Calculated properties

[rev-vdW-DF2] F diffusion into the Rh(111) surface, 1.8 F atoms/nm², from its most stable site on the surface to that 2.15 to 4.3 Å deep (remark: not checked against measurements; the saddle leads to a state with a displaced host atom): energy barrier for the entire pathway, neglecting zero-point vibrational energy = 6.82 eV, zero-point energy (ZPE) contribution to the activation barrier = 0.02 eV, ν0(300 °C) = 8.4e+11 s⁻¹
[r2SCAN+rVV10] amorphous SiO2 with 4.1 OH per nm², etch step (*O)SiF3 + SF4(g) → *OSF3 + SiF4(g) (SF4 breaking the last Si-O back bond; once the site has reacted with 2 HF), at the Si that starts bonded to F at 1.56, F at 1.57, F at 1.57 and O at 1.60 Å, whose 1.60 Å bond breaks, 1.45 nm² cell (remark: this method missed its lab check on barriers; a better way to the gas may need less; one patch of a glass that a learned potential made; one site of one small amorphous model; the surface is metastable, as it has a lower form): effective activation energy Ea,eff (largest rise from any state to any subsequent state, desorption included) = 0.80 eV
[r2SCAN+rVV10 on rescaled rev-vdW-DF2 geometries] outward diffusion of Cl at the Al-terminated RuAl(100) surface, 1.4 Cl atoms/nm², from its most stable site up to 2.15 Å deep to that on the surface (remark: not checked against measurements; a host atom moved far off its site; a lower route may have been missed; the saddle leads to a state with a displaced host atom): energy barrier for the entire pathway, neglecting zero-point vibrational energy = 1.10 eV
[RPBE//r2SCAN+rVV10] stepped Si(001)-(2×1) with nonrebonded SB steps, H-terminated except at the reaction site, reaction Br* + H* → HBr(g) (recombinative desorption) at two neighbouring atoms of a step's edge (Ge-Br and Ge-H), A = 4.73 nm² per surface cell (remark: r2SCAN+rVV10 missed its lab check on barriers; a spin crossing wasn't calculated; a state with two lone dangling bonds may have a lower, spin-polarized form; its electronic state is in doubt; the saddle may be that of another motion): Ea,overall incl. desorption (largest energy increase from any state to a later one) = 1.88 eV
[RPBE//r2SCAN+rVV10] W(110) with 0.9 F per nm² on its terrace, etch step *WF + *F → WF2(g) (the W is an adatom, and takes F from the terrace), 1.13 nm² cell (remark: not checked against measurements; its electronic state is in doubt): Ea,overall (largest rise from any state to a later one, incl. desorption) = 5.22 eV
[rev-vdW-DF2//r2SCAN+rVV10] Ru(0001) with 4.0×10¹⁴ cm⁻² Cl adsorbed on the terrace, etch step *RuO3 + *Cl → RuO3Cl(g) (the Ru is an adatom, and takes Cl from the terrace), surface area of 1.01 nm² per cell (remark: not checked against measurements; a higher saddle may lie on the way; a lower path may exist; the open-shell product is less sure): Ea,overall (largest rise from any state to a later one, incl. desorption) = 5.92 eV
[rev-vdW-DF2//r2SCAN+rVV10] (111) surface of silicon with every outermost atom terminated by a single hydrogen atom, etch step (*Si)SiH3 + H(g) → *Si• + SiH4(g) (H• breaking the last Si-Si back bond), simulation cell of 1.15 nm² (remark: r2SCAN+rVV10 missed its lab check on barriers; no saddle was found; semilocal DFT tends to lower or remove radicals' barriers): effective activation energy Ea,eff (largest rise from any state to any subsequent state, desorption included) = 0.22 eV
[r2SCAN+rVV10 on rescaled rev-vdW-DF2 geometries] diffusion of subsurface C toward the Ta(110) surface, C areal density 1.6 nm⁻², from the energetically preferred site 2.15–4.3 Å below the surface to that in the top 2.15 Å: energy barrier for the entire pathway, neglecting zero-point vibrational energy = 2.01 eV
[rev-vdW-DF2//r2SCAN+rVV10] hydroxylated monoclinic HfO2(001), with 7.6 bridging OH per nm², reaction O-H* + Ti(OiPr)4 → O-Ti(OiPr)3* + iPrOH (first ligand exchange), 1.06 nm² cell (remark: r2SCAN+rVV10 missed its lab check on barriers; a lower path may exist): Ea,overall incl. desorption (largest energy increase from any state to a later one) = 0.55 eV
[RPBE//r2SCAN+rVV10] Co(0001) with 1.2×10¹⁴ cm⁻² Br adsorbed on the terrace, etch step *Co + *Br → CoBr(g) (the Co is an adatom, and takes Br from the terrace), surface area of 0.84 nm² per cell (remark: not checked against measurements; the open-shell product is less sure): Ea,overall (largest rise from any state to a later one, incl. desorption) = 2.89 eV
[rev-vdW-DF2] near-surface outward diffusion of atomic B in the Si-terminated TaSi2(10-12) slab, 1.0 boron atoms per square nanometer, reaching the best surface site from the best buried site no deeper than 2.15 Å (remark: not checked against measurements): energy barrier for the entire pathway, neglecting zero-point vibrational energy = 0.98 eV, zero-point energy (ZPE) contribution to the activation barrier = -0.03 eV, ν0(300 °C) = 8e+12 s⁻¹
[r2SCAN+rVV10] hydroxylated monoclinic ZrO2(001), with 7.5 bridging OH per nm², etch step *Zr + *OH + HCl(g) → *Zr-Cl + H2O(g) (HCl turning OH into H2O), 1.07 nm² cell (remark: not checked against measurements; a better way to the gas may need less; no saddle was found; the barrier from the intact adsorbed state is unknown): effective activation energy Ea,eff (largest rise from any state to any subsequent state, desorption included) = 1.20 eV
[rev-vdW-DF2//r2SCAN+rVV10] Mo(110) with 0.9 F per nm² on its terrace, etch step *MoF + *F → MoF2(g) (the Mo is an adatom, and takes F from the terrace), 1.12 nm² cell (remark: not checked against measurements; a higher saddle may lie on the way; the open-shell product is less sure): Ea,overall (largest rise from any state to a later one, incl. desorption) = 5.16 eV
[RPBE on rescaled rev-vdW-DF2 geometries] migration of the O atom deeper into CoSi2 at its Si-terminated (111) surface, 2.0 O nm⁻², initial state: lowest-energy site ≤ 2.58 Å deep, final state: lowest-energy site 2.58–5.16 Å deep (remark: not checked against measurements; the thin clean slab is slightly more stable with its upper planes slid): energy barrier for the entire pathway, neglecting zero-point vibrational energy = 0.75 eV
[ωB97M-V//r2SCAN+rVV10] β-Si3N4(0001) surface with 6.0 NH2/nm² and 6.0 NH/nm², reaction N-SiH(NMe2)2* + H → N-Si(NMe2)2* + H2 (hydrogen abstraction by a radical; following N-H* + SiH(NMe2)3 → N-SiH(NMe2)2* + HNMe2; the grafted Si is bonded to one NH of the surface), A = 1.50 nm² per surface cell (remark: not checked against measurements; no saddle was found): Ea,overall incl. desorption (largest energy increase from any state to a later one) = 0.05 eV
[RPBE on rescaled rev-vdW-DF2 geometries] outward diffusion of N at the Si-terminated C54-TiSi2(111) surface, axes a < b < c, 1.5 N atoms/nm², from its most stable site up to 2.15 Å deep to that on the surface (remark: not checked against measurements; the clean surface is partly reconstructed): energy barrier for the entire pathway, neglecting zero-point vibrational energy = 0.41 eV